Simulation summary

When an O atom (bonded to 2 In, 1 Ga and 1 Zn; 3.27 Å from the defect) at interstitial H (charge -1; as a hydroxyl; nearest metals Ga at 2.6 Å, Ga at 2.6 Å, Zn at 3.1 Å, Zn at 3.1 Å and Zn at 3.2 Å) in a-InGaZnO4 (cooling rate 3 K/ps) is calculated with HSE06 on r²SCAN geometries (remark: such values missed their lab check; a learned potential made the glass; metals trap two of the electrons, and in HSE06 such forms are almost never as stable as charge +1; includes a lasting rearrangement of the glass), the ¹⁷O quadrupole coupling constant (C_Q) is 3.95 MHz.